When elpasolite Rb₂NaGaF₆ is calculated with r2SCAN (remark: without LO-TO splitting), the top optical phonon is 531 cm-1. We ran r2SCAN on Tl₄BS₃I (Cc) and found that its density is 6.23 g/cm³, its energy above competing phases is 49 meV/atom and its cohesive energy is 3.26 eV/atom.